Calculated properties

When the band of the antisymmetric Si-O stretch of O bonded to two Si (one mode per cell) at the reacting site after the step O-H* + SiMe3(OEt) → O-SiMe2(OEt)* + CH4 on a-SiO2 (4.1 OH/nm²) (computational cell 1.5 nm² in area) is calculated with DFT-PBEsol (remark: one small patch, and a learned potential made the glass; the product may have lower forms), the bond length averaged over the stretching bonds is 1.629 Å.
When the reaction O-H* + Ta(NtBu)(NEt2)3 → O-Ta(NtBu)(NEt2)2* + HNEt2 (first ligand exchange) on amorphous HfO2 surface with an OH density of 6.7 nm⁻² (slab model with a 1.19 nm² lateral cell) is calculated with RPBE//r²SCAN+rVV10 (remark: not checked against measurements; one patch of a glass that a learned potential made; other bonds change too), the E(separated products) − E(separated reactants) is -0.82 eV, the E(adsorbed products) − E(separated reactants), before desorption is 0.45 eV and the desorption energy of the gaseous product is -1.27 eV.